Simulation summary

When MoReO6 (Cmmm, No. 65) (biaxially strained by -1.5% in the (100) plane) is calculated with DFT-PBE, the maximum distance from Mo to its first-shell neighbors is 1.912 Å and the ε_⊥ (normal to the (100) plane) is 0.516 %.
We ran DFT-PBE on Mo3NbN4 (C2/m, No. 12) (biaxially strained by +1% in the (010) plane) and found that its maximum distance from Mo to its first-shell neighbors is 2.248 Å and its ε_⊥ (normal to the (010) plane) is -0.715 %.
When TaMo (Cmmm) (+0.75% biaxial strain in the (100) plane) is calculated with DFT-PBE, the maximum distance from Mo to its first-shell neighbors is 2.846 Å and the ε_⊥ (normal to the (100) plane) is -0.635 %.
We ran PBE+D3(BJ) on MoWSe4 (P21/m, No. 11) (uniaxial strain ε = -2.4% along [100]) and found that its maximum distance from Mo to its first-shell neighbors is 2.767 Å and its average lateral strain is 0.670 %.
We ran rev-vdW-DF2 on WMo3Te8 (Pmm2) (+1% uniaxial strain along [001]) and found that its maximum distance from Mo to its first-shell neighbors is 2.741 Å and its average lateral strain is -0.224 %.
When Mo2WSi6 (C222, No. 21) is calculated with DFT-PBE, the maximum distance from Mo to its first-shell neighbors is 2.692 Å.
We ran PBE+D3(BJ) on W3MoS8 (Imm2, No. 44) (biaxially strained by -1.6% in the (001) plane) and found that its maximum distance from Mo to its first-shell neighbors is 2.409 Å and its ε_⊥ (normal to the (001) plane) is 0.429 %.
We ran rev-vdW-DF2 on MoSnO5 (P21/m, No. 11) (biaxially strained by +0.8% in the (001) plane) and found that its maximum distance from Mo to its first-shell neighbors is 2.038 Å and its ε_⊥ (normal to the (001) plane) is -0.751 %.
We ran DFT-r2SCAN on WMoN2 (Pmm2) (-0.75% uniaxial strain along [100]) and found that its maximum distance from Mo to its first-shell neighbors is 2.238 Å and its average lateral strain is 0.180 %.
When Mo7Ti (C2/m, No. 12) (uniaxial strain ε = -2% along [001]) is calculated with DFT-r2SCAN, the maximum distance from Mo to its first-shell neighbors is 2.763 Å and the average lateral strain is 0.695 %.
When orthorhombic dimolybdenum carbide (uniaxial strain ε = -1.5% along [100]) is calculated with DFT-PBE, the maximum distance from Mo to its first-shell neighbors is 2.126 Å and the average lateral strain is 0.510 %.
We ran PBE+D3(BJ) on Mo2Ta2S5Se3 (Pm, No. 6) (biaxially strained by +1% in the (001) plane) and found that its maximum distance from Mo to its first-shell neighbors is 2.558 Å.
When MoW3Se8 (Pmm2, No. 25) (biaxially strained by +4.5% in the (010) plane) is calculated with PBE+D3(BJ), the maximum distance from Mo to its first-shell neighbors is 2.569 Å and the ε_⊥ (normal to the (010) plane) is -1.647 %.
When MoBi2O6 (Cmce, No. 64) (under an applied pressure of 8 GPa) is calculated with DFT-PBEsol, the maximum distance from Mo to its first-shell neighbors is 1.904 Å and the relative change in volume ΔV/V_0 is -6.587 %.
When Mo4S3Te5 (Pm) (+3% biaxial strain in the (001) plane) is calculated with PBE+D3(BJ), the maximum distance from Mo to its first-shell neighbors is 2.743 Å and the ε_⊥ (normal to the (001) plane) is -1.365 %.
We ran PBE+D3(BJ) on ReMoS2Se2 (Cm, No. 8) (biaxially strained by -0.8% in the (100) plane) and found that its maximum distance from Mo to its first-shell neighbors is 2.571 Å and its ε_⊥ (normal to the (100) plane) is 0.591 %.
When NbMo (Cmm2) (-1.5% biaxial strain in the (001) plane) is calculated with DFT-r2SCAN, the maximum distance from Mo to its first-shell neighbors is 3.224 Å and the ε_⊥ (normal to the (001) plane) is 1.643 %.
We ran DFT-r2SCAN on VMoGeSi3 (Amm2) (at 4.5 GPa) and found that its maximum distance from Mo to its first-shell neighbors is 2.684 Å and its relative change in volume ΔV/V_0 is -2.232 %.
When MoNb3Se8 (Pmm2, No. 25) is calculated with rev-vdW-DF2, the maximum distance from Mo to its first-shell neighbors is 2.564 Å.
When MoWO6 (Pm, No. 6) (biaxially strained by +2.4% in the (001) plane) is calculated with rev-vdW-DF2, the maximum distance from Mo to its first-shell neighbors is 2.198 Å and the ε_⊥ (normal to the (001) plane) is -3.335 %.
We ran DFT-r2SCAN on HfZrMo2Si2 (Pmc21) and found that its maximum distance from Mo to its first-shell neighbors is 2.738 Å.
When MoCrTi4N6 (C2/m, No. 12) (uniaxial strain ε = +2.4% along [100]) is calculated with DFT-PBEsol, the maximum distance from Mo to its first-shell neighbors is 2.193 Å and the average lateral strain is -0.676 %.
We ran DFT-PBE on MoTi (Cmmm, No. 65) and found that its maximum distance from Mo to its first-shell neighbors is 3.175 Å.
We ran DFT-PBE on MoW5 (Cmmm, No. 65) and found that its maximum distance from Mo to its first-shell neighbors is 2.760 Å.